Simulation summary

formula & functional & remark & result \\
\hline
Ir(CH2CHCH2)* + H* → Ir* + CH3CHCH2* on Ir(211) & harmonic transition-state theory on RPBE//rev-vdW-DF2 & only an estimate, as no saddle converged & lg(kf/s⁻¹) at 200 °C, site-normalised, unit coverages 1.9; lg(kf/s⁻¹) at 300 °C, site-normalised, unit coverages 3.8; lg(kf/s⁻¹) at 400 °C, site-normalised, unit coverages 5.2; base-10 logarithm of the per-site reverse rate constant in s⁻¹ at 300 °C and unit coverages 9.5 \\
the reaction MoO2Cl2* + Si(CH3)3* → MoO2Cl* + SiCl(CH3)3* on Mo(110) & harmonic transition-state theory on rev-vdW-DF2 & this method missed its lab check on barriers & lg(kf/s⁻¹) at 200 °C, site-normalised, unit coverages -10.3; lg(kf/s⁻¹) at 300 °C, site-normalised, unit coverages -5.9; lg(kf/s⁻¹) at 400 °C, site-normalised, unit coverages -2.8; base-10 logarithm of the per-site reverse rate constant in s⁻¹ at 300 °C and unit coverages 3.8 \\
step in which adsorbed Rh(CH2CHCH2)2 and adsorbed H react to give adsorbed Rh(CH2CHCH2) and adsorbed CH3CHCH2 on Rh(211) & harmonic transition-state theory on RPBE//rev-vdW-DF2 & the saddle is only one stage's, and another may be higher; DFT didn't follow the whole path; an earlier saddle may be higher & lg(kf/s⁻¹) at 200 °C, site-normalised, unit coverages 5.7; lg(kf/s⁻¹) at 300 °C, site-normalised, unit coverages 7.0; lg(kf/s⁻¹) at 400 °C, site-normalised, unit coverages 8.0; base-10 logarithm of the per-site reverse rate constant in s⁻¹ at 300 °C and unit coverages 4.0 \\
reaction of adsorbed cyclo[C(CHCH2)CHCHCHCHCH] with adsorbed O to adsorbed cyclo[C(CHCH)CHCHCHCHCH] and OH on Ru(10-11) & harmonic transition-state theory on rev-vdW-DF2 & this method missed its lab check on barriers & lg(kf/s⁻¹) at 200 °C, site-normalised, unit coverages -0.6; lg(kf/s⁻¹) at 300 °C, site-normalised, unit coverages 1.8; lg(kf/s⁻¹) at 400 °C, site-normalised, unit coverages 3.5; base-10 logarithm of the per-site reverse rate constant in s⁻¹ at 300 °C and unit coverages 4.7 \\
step in which adsorbed TiBr4 and adsorbed SiH3 react to give adsorbed TiBr3 and adsorbed SiH3Br on Si-terminated C54-TiSi2(111) & harmonic transition-state theory on optB88-vdW//rev-vdW-DF2 & the same calculation in rev-vdW-DF2 missed its lab check on barriers & lg(kf/s⁻¹) at 200 °C, site-normalised, unit coverages 6.8; lg(kf/s⁻¹) at 300 °C, site-normalised, unit coverages 7.7; lg(kf/s⁻¹) at 400 °C, site-normalised, unit coverages 8.4 \\
the reaction C2H6* → 2 CH3* on Al/Co-terminated CoAl(110) & harmonic transition-state theory on RPBE//rev-vdW-DF2 & only an estimate, as no saddle converged; the reactant is unbound in this method, so this means little & log10 of the forward rate coefficient in s⁻¹ at 200 °C -17.3; log10 of the forward rate coefficient in s⁻¹ at 300 °C -12.4; log10 of the forward rate coefficient in s⁻¹ at 400 °C -8.8 \\